Calculated properties

LiRhSe2 [R-3m] | DFT (PBEsol) | bulk modulus: 59 GPa
Bi2O4Sr [R-3m, no. 166] | evGW0@r2SCAN | calculated band gap: 3.32 eV